DFT results

We ran r²SCAN on RbKHfO3 (C2/c) and found that its Hf–O nearest-neighbor distance is 1.92 Å, its K–O nearest-neighbor distance is 2.60 Å and its Rb–O nearest-neighbor distance is 2.98 Å.
We ran r2SCAN+U+rVV10 on Cl6MnPbTl (P1, triclinic) and found that its Mn–Cl nearest-neighbor distance is 2.28 Å, its Pb–Cl nearest-neighbor distance is 2.74 Å and its Tl–Cl nearest-neighbor distance is 3.11 Å.